DFT results

compound & case & theory & remark & result \\
\hline
gaseous Cu(C10H12NO)2 (C10H12NO has SMILES CC(C)N=c1cccccc1[O-]) & from the crystal with space group P41212, 4 formula units per primitive cell & rev-vdW-DF2 & - & net dipole moment 0.58 D; smallest harmonic vibrational wavenumber ν̃_min 22 cm⁻¹; average length of the Cu–O bonds 1.957 Å; average length of the Cu–N bonds 1.938 Å \\
bare TiN(100) & O atom (in C9H21O3Ti; bonded to C and Ti, and to Ti of the surface; one of 3 alike) of the adsorbed product of the step Ti(OiPr)4 → Ti(OiPr)3* + OiPr*, coverage 0.86 per nm² & r²SCAN ΔSCF on r²SCAN+rVV10 geometries & its lab check passed, but had no case like this; not fully relaxed in its magnetic state; the product may have lower forms; the hole is probably overscreened in this small cell & O 1s core-level binding energy (CLBE, Fermi-level reference, aligned to one measured peak) 532.31 eV \\